Simulation summary

formula, symmetry, system, method, frequency at 50% cumulative lattice thermal conductivity for 100 nm grains [cm⁻¹], frequency at 90% cumulative lattice thermal conductivity for 100 nm grains [cm⁻¹]
rhombohedral Co1 O8 Pt3, R-3m, at 600 kelvin, r²SCAN+rVV10, 111, 228